crystal & space group & system & theory & remark & result \\
\hline
orthorhombic YCoC2 & Amm2 & - & revTPSS & - & density of states within about 0.2 eV of the Fermi level 0.396 states/eV per atom; mean Fermi velocity 2.346 10⁵ m/s \\
GeGa2O4 & Ama2 & - & DFT (PBEsol) & - & lowest optical phonon at the zone centre (negative if imaginary) 34.88 cm⁻¹; mean electronic relative permittivity 3.919; long-wavelength refractive index (mean over directions) 1.980 \\
rhombohedral ordered Cd0.6Mg0.4S0.8Te0.2 & R3m & - & DFT (PBEsol) & - & volume 26 Å³/atom \\
tetragonal NiCu2Al & P4/mmm & - & LAK & - & energy of formation -0.2 eV/atom \\
YVO4 & I41/amd & - & hybrid DFT (HSE06) & doubtful: it includes the strain energy of another functional's geometry & energy of formation -3.2 eV/atom \\
orthorhombic NbTiSi2 & Pmn21 & - & DFT (PBEsol) & - & lowest optical phonon at the zone centre (negative if imaginary) 161.8 cm⁻¹; electron-phonon coupling constant λ 0.362; electrons' mean free path at 300 K 6.076 nm \\
tetragonal CaLa2Mg & P4/mmm & on the lattice of CaLa2Zn & DFT (PBEsol) & - & mean distance to the nearest neighbour 3.373 Å; mean distance from the Mg site to its 8 nearest neighbours 3.285 Å \\
trigonal LaPt2ZnSi2 & P-3m1 & - & MACE-MPA-0 (machine-learned potential) & without LO-TO splitting & top optical phonon 262 cm-1 \\